Simulation summary

Re₂SeS₃, nanosheet by LDA => average DOS within approximately ±0.2 eV of the Fermi level 0.237 states/eV per atom
Ba₂TiSnO₆ (space group P4/mmm), under biaxial strain of +2% in the (001) plane by rigid-ion Morse (force field) => energy difference ΔE with respect to the unstrained lattice 8.004 meV atom⁻¹, average in-plane normal stress (+ tensile, − compressive) 4.618 GPa
FeCo2Pt (space group Cm) by SevenNet-l3i5 (machine-learned potential) => cell volume per atom 12.3 Å3/atom
InAlO3 (space group R3c), +1.5% biaxial strain in the (0001) plane by SevenNet-l3i5 (machine-learned potential) => energy difference ΔE with respect to the unstrained lattice 6.245 meV atom⁻¹, average in-plane normal stress (+ tensile, − compressive) 6.185 GPa
CdSiN₂ (space group P3m1), with the lattice vectors of ZnSiN₂ by HSEsol => calculated lowest direct band-gap energy E_dir 1.264 eV
TaWSe₄, nanosheet, with the lattice vectors of TaWS₄ by PBE => average DOS within approximately ±0.2 eV of the Fermi level 0.664 states/eV per atom
CuScW₂O₈ (space group P2) by PBEsol => average of the 6 shortest interatomic distances from the Sc site 2.101 Å
Pb₂SSe (space group P4/mmm), uniaxial strain ∥ [001]: +2% by TPSS => cell volume per atom 28.5 Å3/atom
CePbIn2O6 (space group R32) by r2SCAN+rVV10 => harmonic mean of the directional hole effective masses 2.201 m0
Li₂HCl (space group R3̄m), uniaxial strain ∥ [11̄00]: +3% by PBEsol => average strain perpendicular to the loading direction -0.762 %
PdCr₂C₂ (space group Immm) by PBE => lattice parameter a 2.749 Å, lattice parameter b 7.543 Å, unit-cell edge length c 9.904 Å
lanthanum oxyselenide (La₂O₂Se) (space group P3̄m1), under biaxial strain of -1% in the (0001) plane by PBEsol => calculated VBM–CBM gap 2.25 eV
TiMoC (space group P3m1) by PBE => average DOS within approximately ±0.2 eV of the Fermi level 0.621 states/eV per atom, average Fermi velocity 2.053 10⁵ m/s
Mg₂TiSiO₆ (space group R3), uniaxial strain ∥ [11̄00]: -2% by PBE => cell volume per atom 9.7 Å3/atom
Al₂AsSb (space group Cm), under biaxial strain of -1.6% in the (100) plane by PBEsol => lattice parameter a 21.91 Å, lattice parameter b 4.125 Å, unit-cell edge length c 7.137 Å, density ρ 4.093 g/cm³, mean nearest-neighbor separation 2.512 Å, min. Sb–1NN distance 2.583 Å
SiGe (space group P3̄m1) by PBE => Hill-averaged shear modulus G_H 55.69 GPa, aggregate Young's modulus Y (VRH) 133.4 GPa, elastic stiffness coefficient c11 155.3 GPa, elastic stiffness coefficient c12 39.79 GPa, elastic stiffness coefficient c13 25.41 GPa